First-principles data

crystal & space group & functional & remark & top zone-centre optical mode [1/cm] \\
\hline
Sr2BiNbO6 & C2/m & DFT-PBEsol & without LO-TO splitting & 731 \\
ScMnGe & Pnma & DFT-PBEsol & not the ground state; without LO-TO splitting & 283 \\